{"compound": "amorphous Ti62Nb24La14 oxide", "method": "r²SCAN+rVV10", "remark": "a learned potential made the glass; this method failed its lab check; its conductivities tend to be low", "Allen-Feldman thermal conductivity (600 K) [W/(m K)]": 1.16}
{"compound": "a-Hf-Y-Sc-O (cation ratio Hf:Y:Sc = 65:27:8)", "method": "r²SCAN with HSE06's shift", "remark": "a learned potential made the glass", "theoretical Tauc gap [eV]": 5.527, "refractive index at 633 nm": 2.078}